[r2SCAN+rVV10] amorphous InGaZnO4 slab bearing 6.9 OH per square nanometer of surface, band of the skeletal bend at N bonded to two C and Si (mixed with the skeletal bend at SiH2 bonded to N and O; N-Si stretch of SiH2 bonded to N and O; the 2nd highest in wavenumber of 3 such; one mode per cell) at the reacting site before the step O-SiH2(NEt2)* + H2O → O-SiH2(OH)* + HNEt2 (earlier: SiH2(NEt2)2 binds at O-H and loses NEt2 as HNEt2), 1.2 nm² cell (remark: one small patch, and a learned potential made the glass): participation of the named motion in the band = 21 %